H₂S/α-cristobalite SiO₂(101) with 4.9 Si–CH₃ nm⁻², undissociated, 0.61 molecules/nm² by RPA+rSE@PBEsol//r²SCAN+rVV10 (remark: not checked against measurements) => E_slab+ads − E_slab − E_ads,free -0.22 eV